MnAu6Ag2(001) surface in C2/m, 16.4 Å slab
functional: DFT-HSE06
calculated energy band gap: 0.00 eV

AuInBi in P3m1
functional: HSE12s
density of states N(E) averaged over approximately EF ± 0.4 eV: 0.355 states/eV per atom

Mg3CuAl3Ge2(10-10) surface in P-62m, 5.8 Å slab
functional: DFT-PBEsol
density of states N(E) averaged over approximately EF ± 0.2 eV: 0.577 states/eV per atom

In3GaSb4 in C2, Sn_Sb center (site 1 of 2), 1 of 12 replaced
functional: DFT-r2SCAN
unit cell dimension a: 18.28 Å
b-axis lattice constant: 3.194 Å
unit cell dimension c: 8.136 Å
average of the 6 shortest interatomic distances from the doping site: 3.059 Å
change in average atomic volume: -0.152 %

InAl2B3N6 in Cm, neutral B_i center, 36-atom supercell
functional: WC
remark: doubtful: the moment doesn't fit the electron count, so bands are partly filled on this k-mesh
net spin magnetization integrated over the cell: 0.545 Bohr magnetons
maximum local spin moment: 0.055 Bohr magnetons

Lu2Ge2O7 (lutetium pyrogermanate) in C2/m
functional: MACE-MPA-0+D3(BJ) (machine-learned potential)
remark: without LO-TO splitting
maximum zone-center phonon frequency (no LO-TO splitting): 927 cm-1

Ga4Al2BP7 in R3m, neutral B_P center (site 1 of 7), 56-atom supercell
functional: DFT-HSE06
calculated max. energy gap near EF: 0.845 eV
calculated HOMO-LUMO gap: 0.000 eV

W7Mo5 in C2/m
functional: PET-OMat-S (machine-learned potential)
softest optical mode frequency at q = 0 (negative if unstable): 98.23 cm-1

PtTeCl2 in P-1, isolated sheet, 1-layer-thick film
functional: DFT-r2SCAN
E_vac − E_CBM: 5.39 eV

ZrCu2In in Fm-3m, (110) surface, 6.7 Å film
functional: DFT-r2SCAN
surface energy per unit area: 1.59 J/m2

Sc3RhNi2 in P4/mmm, (110) surface, 6.6 Å film
functional: BEEF-vdW
remark: doubtful: it includes the strain energy of another functional's geometry
surface energy per unit area: 1.45 J/m2

ScInCrF6(100) surface in C2, 11.6 Å slab
functional: DFT-r2SCAN
E_vac − E_CBM: 2.96 eV